First-principles data

optB88-vdW predicts that Hf5C2N3 (R-3m) (biaxially strained by +1.2% in the (0001) plane) has a density of states within about 0.2 eV of the Fermi level of 0.230 states/eV per atom.